When O vacancy in the vicinity of the a-HfO<sub>2</sub>/a-La<sub>2</sub>O<sub>3</sub> interface (4-coordinated site (all Hf) in amorphous HfO<sub>2</sub>, 2.2 Å away from interface 2) is calculated with TASK (remark: one site in one model; a metastable level in HSE06; the same calculation in HSE06 missed its lab check), the transition level above valence band of amorphous La2O3 (+1/0) is 2.74 eV, the transition level above valence band of amorphous La2O3 (0/-1) is 3.57 eV and the transition level above valence band of amorphous La2O3 (-1/-2) is 3.63 eV.

We ran r2SCAN on O vacancy in the vicinity of the a-SiO<sub>2</sub>/a-La<sub>2</sub>O<sub>3</sub> interface (2-coordinated site (all Si) in amorphous SiO<sub>2</sub>, 3.3 Å away from interface 1) (remark: one site in one model; a metastable level in HSE06; the same calculation in HSE06 missed its lab check) and found that its transition level above valence band of amorphous La2O3 (+2/+1) is 0.30 eV and its transition level above valence band of amorphous La2O3 (0/-1) is 3.51 eV.